Calculations on the bimolecular gas-phase insertion step SiHCl + MoCl4 → Mo(SiHCl2)Cl3 with ωB97X-D3(BJ) yield a Hirshfeld (stockholder) charge of molybdenum in the product of 0.49 e and a Hirshfeld (stockholder) charge of silicon in the product of 0.18 e.